Calculated properties

* O_i near SiO₂/4H-SiC on the polar (0001) and (0001̄) faces (model 3), a-SiO₂ on 4H-SiC(0001), Si face, interface 1, 2.8 Å into the SiO₂, neighbours 2 Si at q = 0, 2 Si at q = -2: TASK (remark: one site in one model; the same calculation in HSE06 missed its lab check) thermodynamic transition level ε(-1/-2) relative to the 4H-SiC valence band maximum 1.83 eV